HSE06 on r2SCAN geometries predicts that Ta-substituted β-Ga2O3 (C2/m, Ta on Ga sites, Ta/(Ta+Ga) = 8.33 at.%, 3.2×10²¹ cm⁻³) (r2SCAN cell dimensions of the dopant-free crystal, periodic neutral dopants on 6-coordinate sites with O ligands, local point group m, spin-orbit effects excluded) (remark: not checked against measurements; dopant states pin the Fermi level, so the carrier count is an estimate) has a mean energy of the second-lowest majority-spin tantalum d level in the conduction band above the valence band maximum of 6.52 eV, a lower edge of the second-lowest majority-spin Ta d resonance in the conduction band relative to the valence band maximum of 6.48 eV, a highest energy of the second majority-spin Ta d-like level from the bottom in the conduction band above the top of the valence band of 6.60 eV, an occupied fraction of the second-lowest majority-spin Ta d-like level in the CB of 0.0 % and a Ta site projection of the second-lowest spin-majority Ta d-derived conduction-band state of 72 %.